Computed values

HSE06 on r²SCAN geometries run on amorphous form of InGaZnO₄, Ga atom (neighbours O at 1.82, 1.86 and 1.87 Å; H at 1.60 Å; nearest metal Ga at 3.14 Å; 1.6 Å from the defect) at an O vacancy holding two H (charge 0; as two H on metals; the missing O was bonded to 1 In, 1 Ga and 1 Zn; nearest metals Ga at 1.8 Å, Zn at 2.2 Å, In at 2.3 Å, Zn at 2.8 Å and Ga at 3.6 Å) (remark: such values missed their lab check; a learned potential made the glass; includes a lasting rearrangement of the glass) finished: ⁷¹Ga quadrupolar coupling constant C_Q = -7.6 MHz, η (EFG) = 0.62